Calculated properties

Mg2Zn2Ga3 (No. 12) | DFT-r2SCAN | enthalpy of formation 0.0 eV atom⁻¹
Y2Pt4Ga3Ge (No. 115) | DFT-r2SCAN | enthalpy of formation -1.0 eV atom⁻¹
AgNO3 (silver(I) nitrate) (No. 18) | DFT-r2SCAN | enthalpy of formation -0.3 eV atom⁻¹ [expt.: AgNO3 (Pbca): formation enthalpy = -123.1 kJ/mol (298 K)]
Sc3Hf3TiN8 (No. 166) | DFT-r2SCAN | enthalpy of formation -2.0 eV atom⁻¹
Ag2CuPtO4 (No. 10) | r²SCAN+U | enthalpy of formation -0.6 eV atom⁻¹
Cs2Hg(NO3)2 (No. 12) | DFT-r2SCAN | enthalpy of formation -0.9 eV atom⁻¹
LaRh2Bi (No. 166) | DFT-r2SCAN | enthalpy of formation -0.6 eV atom⁻¹
MnSn3(PO4)4 (No. 6) | r²SCAN+U | enthalpy of formation -2.2 eV atom⁻¹
HfTiW14 (Cmmm) | DFT-r2SCAN | enthalpy of formation 0.0 eV atom⁻¹
EuBiSb (No. 63) | r²SCAN+rVV10 | enthalpy of formation -0.8 eV atom⁻¹
LaNd3Al4O12 (No. 155) | DFT-r2SCAN | enthalpy of formation -3.6 eV atom⁻¹
Sr3Ta5O15 (No. 127) | DFT-r2SCAN | enthalpy of formation -3.2 eV atom⁻¹
Rb2SnSbH (No. 11) | r²SCAN+rVV10 | enthalpy of formation -0.4 eV atom⁻¹
BaLa2Si6 (P6/mmm) | DFT-r2SCAN | enthalpy of formation -0.5 eV atom⁻¹
K2Cr2TiS6 (C2/m) | DFT-r2SCAN | enthalpy of formation -1.4 eV atom⁻¹
CuSbBO5 (No. 15) | r²SCAN+U | enthalpy of formation -1.7 eV atom⁻¹
LiCuF5 (C2/c) | DFT-r2SCAN | enthalpy of formation -1.8 eV atom⁻¹
CaPd4Bi2 (No. 136) | DFT-r2SCAN | enthalpy of formation -0.4 eV atom⁻¹
SrPdGa2Ge (No. 44) | DFT-r2SCAN | enthalpy of formation -0.6 eV atom⁻¹
wolframite-type manganese molybdate | r²SCAN+U | enthalpy of formation -2.1 eV atom⁻¹ [expt.: MnMoO4 (C2/m): formation enthalpy = -284.8 kcal/mol (298 K, solution calorimetry)]
Sr2Pd6AlP (No. 166) | DFT-r2SCAN | enthalpy of formation -0.8 eV atom⁻¹
Ra2NpO2(PO4)2 (C2/m) | DFT-r2SCAN | enthalpy of formation -3.0 eV atom⁻¹
KCd2Cl5 (No. 63) | r²SCAN+rVV10 | enthalpy of formation -1.6 eV atom⁻¹
KAuIn3 (No. 107) | DFT-r2SCAN | enthalpy of formation -0.3 eV atom⁻¹